DFT results

AlHI2 on Al-terminated Ni2Al3(10-11) | rev-vdW-DF2 | shortest bond from adsorbate Al to surface Al 2.54 Å | shortest bond from adsorbate I to surface Al 2.78 Å | Al-H bond length within the adsorbate 1.59 Å | Al-I bond length within the adsorbate 2.74 Å